hydroxylated (111) surface of bixbyite-type In$_{2}$O$_{3}$, bearing 3.4 bridging OH groups per square nanometre, reaction O-ZnEt* + H2O → O-Zn(OH)* + C2H6 (co-reactant's ligand exchange; following O-H* + ZnEt2 → O-ZnEt* + C2H6; the grafted Zn is bonded to one O and one OH of the surface), in-plane supercell area 1.78 nm² by transition-state theory on rev-vdW-DF2//r2SCAN+rVV10 (remark: r2SCAN+rVV10 missed its lab check on barriers) => log10 k$_{ads}$→TS (k in s⁻¹) at 300 °C 2.1, log10 k$_{ads}$→TS (k in s⁻¹) at 400 °C 3.7
(101) surface of α-cristobalite SiO$_{2}$ with 4.9 Q³ silanols per nm², reaction O-H* + SiHCl3 → O-SiCl3* + H2 (first ligand exchange), A$_{cell}$ = 1.63 nm² by transition-state theory on HSE06-D3(BJ)//r2SCAN+rVV10 with a CCSD(T) cluster correction (remark: r2SCAN+rVV10 missed its lab check on barriers) => log10 surface reaction rate constant (s⁻¹, from the adsorbed state, 300 °C) -2.1, log10 surface reaction rate constant (s⁻¹, from the adsorbed state, 400 °C) 0.0